Simulation summary

crystal; symmetry; system; functional; dilatation ΔV/V [%]
tetragonal F5PdRb2; P4/mmm; 7.5 GPa; DFT-r2SCAN; -18.55
hexagonal GaYZn; P6_3mc; 12 GPa; DFT-r2SCAN; -11.12
tetragonal AgInMg2Se4; I-42m; 3 GPa; DFT-r2SCAN; -5.215
alpha-molybdenum ditelluride; -; 2 GPa; r2SCAN+rVV10; -4.608
wurtzite BeTe; P63mc; at 4 GPa; DFT-r2SCAN; -5.817
tetragonal B2NRh2Sr; I4/mmm; 10 GPa; DFT-r2SCAN; -4.706
rhombohedral BaGaPdSr; R3m; 2 GPa; DFT-r2SCAN; -8.498
tetragonal AgTbTe2; P-42_1m; 1.5 GPa; DFT-PBEsol; -3.585
4H-zinc sulfide; -; 7.5 GPa; DFT-r2SCAN; -7.704
tetragonal Fe2MnTi3; P4/mmm; 4 GPa; DFT-r2SCAN; -2.168
rhombohedral Te (tellurium); R-3; 1 GPa; DFT-HSE06; -10.22
chalcopyrite magnesium silicon phosphide; -; 0.5 GPa; DFT-r2SCAN; -0.623